DFT results

Task: estimate the r2SCAN result for ZnIr4Nb5 (space group P4/mmm).
Answer: reflectivity for light of wavelength 450 nm 58 %, reflectivity for light of wavelength 550 nm 57 %, reflectivity for light of wavelength 633 nm 52 % and reflectivity for light of wavelength 650 nm 51 %

Task: estimate the r2SCAN result for Rh2NiLa2Si3 (space group Amm2).
Answer: reflectivity for light of wavelength 450 nm 44 %, reflectivity for light of wavelength 550 nm 46 %, reflectivity for light of wavelength 633 nm 46 % and reflectivity for light of wavelength 650 nm 47 %

Task: estimate the r2SCAN result for Pt3Y2 (space group C2/m).
Answer: reflectivity for light of wavelength 450 nm 49 %, reflectivity for light of wavelength 550 nm 51 %, reflectivity for light of wavelength 633 nm 50 % and reflectivity for light of wavelength 650 nm 50 %

Task: estimate the r2SCAN result for Au2Cu2Pt (space group Cmmm).
Answer: reflectivity for light of wavelength 450 nm 54 %, reflectivity for light of wavelength 550 nm 60 %, reflectivity for light of wavelength 633 nm 62 % and reflectivity for light of wavelength 650 nm 62 %

Q: What does r2SCAN give for AlAg3Y (space group P21/m)?
A: The reflectivity for light of wavelength 450 nm is 52 %, the reflectivity for light of wavelength 550 nm is 61 %, the reflectivity for light of wavelength 633 nm is 67 % and the reflectivity for light of wavelength 650 nm is 68 %.

Q: What does r2SCAN give for UNTe (space group P4/nmm)?
A: The reflectivity for light of wavelength 450 nm is 41 %, the reflectivity for light of wavelength 550 nm is 44 %, the reflectivity for light of wavelength 633 nm is 46 % and the reflectivity for light of wavelength 650 nm is 46 %.

Task: estimate the r2SCAN result for Ir3Ti2Sc (space group P4/mmm).
Answer: reflectivity for light of wavelength 450 nm 52 %, reflectivity for light of wavelength 550 nm 55 %, reflectivity for light of wavelength 633 nm 57 % and reflectivity for light of wavelength 650 nm 57 %

Task: estimate the r2SCAN result for PtIrMg2 (space group P4/mmm).
Answer: reflectivity for light of wavelength 450 nm 60 %, reflectivity for light of wavelength 550 nm 67 %, reflectivity for light of wavelength 633 nm 65 % and reflectivity for light of wavelength 650 nm 65 %